Compound, Case, Theory, Remark, "Mean adsorption energy per N atom (N taken from gaseous NH3 minus 3/2 H2, negative if exothermic) [eV]"
layer of atomic N on the Ru(0001) surface, N areal density 10.5 atoms nm⁻², r²SCAN+rVV10 on rescaled rev-vdW-DF2 geometries, "the same calculation in rev-vdW-DF2 missed its lab check on pure metals; metastable, as a structure with two adatoms bonded lies lower", 0.57